First-principles data

| crystal | case | theory | remark | result |
|---|---|---|---|---|
| pristine Mo(110) surface | reaction NMe2* + H* → HNMe2 (ligand's removal by adsorbed hydrogen; following HNMe2 → NMe2* + H*), lateral cell area of 1.12 nm² | RPBE//r2SCAN+rVV10 | not checked against measurements; its electronic state is in doubt | reaction energy (to the adsorbed products, before desorption) 0.51 eV; desorption energy of the gaseous product 0.47 eV |
| pristine Ru(0001) | reaction [C6H17N2Si]* + RuCp2 → C5H5* + [C6H17N2Si]Ru(C5H5)* (RuCp2 = bis(cyclopentadienyl)ruthenium) at a full inhibitor layer of bis(dimethylamino)dimethylsilane (bound by SiMe2(NMe2)2 → SiC6H17N2* + ½ H2; 1.9 per nm²), slab cell with a surface area of 1.57 nm² | optB88-vdW//r2SCAN+rVV10 | not checked against measurements | reaction energy (from the separated reactants to the adsorbed products) 0.57 eV |
| a-SiO$_2$ slab with 4.1 surface OH per nm² | reaction O-H* + Si(nBu)(OH)3 → O-Si(nBu)(OH)2* + H2O (Si(nBu)(OH)3 = butyltrihydroxysilane), slab cell with a surface area of 1.45 nm² | ωB97M-V//r2SCAN+rVV10 with a CCSD(T) cluster correction | not checked against measurements; one patch of a glass that a learned potential made; the slab has a lower form | reaction energy (from the separated reactants to the adsorbed products) -1.48 eV; reaction energy (from the separated reactants to the separated products) -0.92 eV; desorption energy of the gaseous product 0.57 eV |
| dissociation of SiHBr$_3$* into SiBr$_3$* and H* on Si-terminated hexagonal MoSi$_2$(10$\bar{1}$1) | - | rev-vdW-DF2 | not checked against measurements; the surface itself rearranges | reaction energy (each species adsorbed separately) -0.82 eV |
| Nb(110) with a terrace Br density of 0.8 per nm² | etch step *NbBr4 + *Br → NbBr5(g) (the Nb is an adatom, and takes Br from the terrace), A = 1.23 nm² per surface cell | r2SCAN+rVV10 | not checked against measurements | reaction energy (to the separated products) 8.61 eV |